DFT results

Task: estimate the a constant relaxation time in r²SCAN with spin-orbit coupling result for orthorhombic BaSi2 (temperature: 300, doping: 20).
Answer: Seebeck coefficient at 300 K and an electron concentration of 10²⁰ cm⁻³ in the constant relaxation time approximation -177 μV/K and thermopower at 300 K for hole doping of 10²⁰ cm⁻³ within the constant scattering time approximation 129 μV/K